[r2SCAN meta-GGA] cubic GaAs [No. 216], H_i at the As core of the perfect 60° dislocation, Burgers vector 1/2⟨110⟩, line along ⟨110⟩, glide plane (111), core structure: glide set, with a 5/7 ring and a single period, one defect per 16.0 Å of line: dNN(H), bulk, q = +1 = 1.54 Å, net charge on the hydrogen atom from Löwdin population analysis, for the bulk defect with total charge +1 = -0.03 e